First-principles data

PET-OMat-S (machine-learned potential) run on (110) Zn2HgS3 surface (#4), 11.4 Å film finished: surface energy = 0.24 J/m²
HISS run on CaAgCuSi2, (100) film, about 8 Å thick, with Zn for the outermost Ag finished: calculated band gap = 0.00 eV
DFT-PBEsol run on BaIrGe (P213) finished: Poisson's ratio (Hill average) = 0.410, longitudinal speed of sound in a polycrystal = 3.276 km/s, transverse speed of sound in a polycrystal = 1.277 km/s, elastic Debye temperature = 147.2 K
DFT-PBEsol run on (110) AgMgSr2 surface (#123), 11.1 Å film finished: surface energy = 0.50 J/m²
DFT-PBEsol run on Co3RhMn4 (#139) finished: bulk modulus = 219 GPa
MACE-MPA-0+D3(BJ) (machine-learned potential) run on VAg3SSe3 (#160), P at the S position, 1 in 4 finished: substitution energy = 1.37 eV
DD-r²SCANH run on Pb5Ge3O11 (#143), Bi at the Pb position (site 7 of 9), 1 in 15 (remark: doubtful) finished: net spin moment of the cell = 1 μB
DFT-r2SCAN run on FeCd4OSe4 (#82) (remark: doubtful) finished: density of states within about 0.2 eV of the Fermi level = 0.147 states/eV per atom
vdW-DF3-opt1 run on Sc3Ga (Pm-3m), Si substituting for Ga, 12.5% Si finished: density of states within about 0.4 eV of the Fermi level = 1.343 states/eV per atom
DFT-r2SCAN run on Ca2WO5 (C2) finished: bulk modulus = 87 GPa
optB88-vdW run on (10-11) Zn2Ir3 surface (#166), 4.7 Å film finished: calculated band gap = 0.00 eV
DFT-HSE06 run on α-rhombohedral B, Se on a lattice site (7-fold site), 1 in 48 (remark: doubtful: it includes the strain energy of another functional's geometry) finished: substitution energy = 5.58 eV
DFT-PBEsol run on (001) PdNb6Ta5 surface (#71), 20.6 Å film finished: work function = 4.68 eV
DFT-PBEsol run on Fe15Co (Pm-3m), neutral He interstitial, 32-atom cell finished: density of states within about 0.4 eV of the Fermi level = 0.886 states/eV per atom, spin polarisation near the Fermi level = 24.84 %, net spin moment of the cell = 69.75 μB, largest spin moment on one atom = 2.357 μB
DFT-HSE06 run on chalcopyrite AlAgS2 finished: energy of formation = -0.90 eV per atom
HSE03 run on (010) Ni6Pd2Fe surface (#12), 7.1 Å film finished: net moment = 1.03 μB per atom
DFT-PBEsol run on ScGa2AlN4 (P-4m2), neutral Ga vacancy, 32-atom cell (remark: doubtful: the cell, or its vacuum, may be too small for this result) finished: net spin moment of the cell = 0.999 μB, largest spin moment on one atom = 0.316 μB
DFT-PBEsol run on Ag5Pt2, (100) slab, about 9 Å thick ({310} on the underlying cubic axes), with Li for the outermost Ag (remark: doubtful) finished: density of states within about 0.2 eV of the Fermi level = 0.342 states/eV per atom
DFT-r2SCAN run on (001) Nb4GeSe8 surface (#216), 10.4 Å film finished: calculated smallest direct gap = 0.297 eV
DFT-PBEsol run on Ca3Hf2TaN6 (C2/m) finished: energy of formation = -1.61 eV per atom
r²SCAN+D4+SOC run on (001) BaSiF6 surface (#225), 12.8 Å film finished: ionization potential = 8.64 eV
r²SCAN+rVV10 run on Ni5Ge (C2/m), (100) surface, 14.7 Å film finished: work function = 4.46 eV
MACE-MPA-0 (machine-learned potential) run on Al6CuAgNi2 (#156) finished: energy of formation = -0.33 eV per atom
SG4 run on (100) LiCl2 surface (#2), 17.5 Å film finished: ionization potential = 6.83 eV
PBEsol+DMFT run on SnNiCoZr (#216), Ir at the Co position, 1 in 8 finished: largest lasting moment of a d shell in the paramagnet = 0.475 μB, largest instantaneous moment of a d shell = 1.445 μB
DFT-HSE06 run on CrV3Se8 (#166), 2D sheet, 1 layer (remark: doubtful: the cells may be in different spin or electronic states, so their differences needn't come from the stated change) finished: net moment = 0.46 μB per atom
DFT-r2SCAN run on (10-10) MoZr2B6 surface (#191), 4.6 Å film finished: work function = 4.12 eV
DFT (LDA) run on LiC12 (#191), 2D sheet, 3 layers (remark: doubtful) finished: work function = 3.65 eV
r²SCAN+D3(BJ)-ATM run on Zn4YSr3 (#123) finished: calculated band gap = 0.00 eV
optPBE-vdW run on Ba2Au3InGa4 (P-4m2) finished: density of states within about 0.4 eV of the Fermi level = 0.518 states/eV per atom
DFT (LDA) run on HgAg2GeS3Te (#8), Bi at the Te position, 1 in 4 (remark: doubtful: it includes the strain energy of another functional's geometry) finished: substitution energy = 0.80 eV
DFT-r2SCAN run on RuCa3NaO6 (#167) (remark: not the ground state) finished: largest spin moment on one atom = 1.755 μB